First-principles data

compound, space group, theory, remark, mixing enthalpy with respect to F-43m SiGe and F-43m SiC [meV/atom]
Si2GeC, P-4m2, revPBE, doubtful: the cell and its end members may not have kept one structure, 437.8